formula, space group, case, theory, remark, surface energy [J/m²]
BaLaNO, Pca21, "(100) surface, 11.1 Å film", HISS, doubtful: it includes the strain energy of another functional's geometry, 0.67